Q: What does r²SCAN+U give for monoclinic Li3Sr2MoO6 [C2/m, #12]?
A: The electron mass (along b) is 17 m_e and the electron mass (at 4° from [10−1]) is 33 m_e.

Q: What does r²SCAN+rVV10 give for orthorhombic zirconium trisulfide (ZrS3) [Cmcm, #63]?
A: The electron mass (along c) is 0.38 m_e, the electron mass (along a) is 1.2 m_e and the electron mass (along b) is 3.4 m_e.

Task: estimate the r²SCAN result for trigonal Mg2ZnAs2 [P3m1, #156].
Answer: electron mass (in the ab plane) 0.24 m_e and electron mass (along c) 0.22 m_e

Q: What does r²SCAN give for trigonal Gd2CF2 [P-3m1, #164]?
A: The electron mass (in the ab plane) is 0.58 m_e and the electron mass (along c) is 0.99 m_e.

Q: What does r²SCAN+rVV10 give for rhombohedral TlCu2AsBr6 [R-3, #148]?
A: The electron mass (in the ab plane) is 0.47 m_e and the electron mass (along c) is 0.75 m_e.

Q: What does r²SCAN give for triclinic CuAu2PS4 [P1, #1]?
A: The electron mass (at 14° from c) is 0.30 m_e, the electron mass (at 6° from [111]) is 0.35 m_e and the electron mass (at 9° from [1−10]) is 0.86 m_e.

Task: estimate the r²SCAN result for triclinic Zn7(SO4)2(OH)10 [P-1, #2].
Answer: electron mass (at 15° from a) 0.42 m_e, electron mass (at 14° from [01−1]) 0.44 m_e and electron mass (at 17° from [1−1−1]) 0.49 m_e

Q: What does r²SCAN+U give for KCaCrF6 [P-31c]?
A: The electron mass (in the ab plane) is 39 m_e.

Q: What does r²SCAN+rVV10 give for triclinic C3H4N4 [P-1, #2]?
A: The electron mass (at 10° from [01−1]) is 4.0 m_e, the electron mass (at 21° from [1−1−1]) is 7.3 m_e and the electron mass (at 3° from a) is 8.6 m_e.

Task: estimate the r²SCAN+rVV10 result for C26H20FeN10O4S2 [P-1].
Answer: electron mass (at 5° from b) 6.0 m_e and electron mass (at 4° from c) 50 m_e

Q: What does r²SCAN+rVV10 give for monoclinic C6H6Br3N [P2_1/m, #11]?
A: The electron mass (at 6° from a) is 2.0 m_e, the electron mass (along b) is 3.0 m_e and the electron mass (at 6° from the normal to the ab plane) is 20 m_e.

Q: What does r²SCAN+rVV10 give for monoclinic As2Se2S [C2/m, #12]?
A: The electron mass (along b) is 0.12 m_e, the electron mass (at 26° from c) is 0.24 m_e and the electron mass (at 26° from the normal to the bc plane) is 1.1 m_e.